DFT results

MS-B86bl run on intermetallic MgScRhPt (#216), (110)-oriented surface, 6.7-Å-thick slab (remark: doubtful: it includes the strain energy of another functional's geometry) finished: surface energy per unit area = 1.6 J m⁻²
PBEsol+D3 run on Ag2TeI6 (#148) finished: formation energy from the elements = -0.6 eV atom⁻¹
GGA-PBEsol run on intermetallic NbWMo2 (#216), (110)-oriented surface, 4.5-Å-thick slab finished: DOS within ~0.2 eV of E_F = 1.057 states/eV per atom
DFT-LDA run on niobium nitride NbN (#109), (110)-oriented surface, 6.1-Å-thick slab finished: IP = 3.3 eV
SevenNet-0 (machine-learned potential) run on CuZn2P2O8 (P-1), (001) surface, 6.1 Å film finished: surface energy per unit area = 0.2 J m⁻²
PET-OMAD-S (machine-learned potential) run on intermetallic Y5PdIn4 (#123) finished: elastic constant C44 = 41.86 GPa, Poisson's ratio (Hill) = 0.320, polycrystalline longitudinal sound velocity = 3.770 km s⁻¹, S-wave velocity of the polycrystalline material = 1.940 km s⁻¹, Debye temperature Θ_D from the average sound velocity = 222.7 K
GGA-PBEsol run on intermetallic Au8Ag3Ga2 (#65), (110)-oriented surface, 7.0-Å-thick slab finished: work function Φ = 4.8 eV
HSE06 hybrid DFT run on francium thallium iodide Fr2Tl3I5 (#12) finished: calculated band gap = 3.6 eV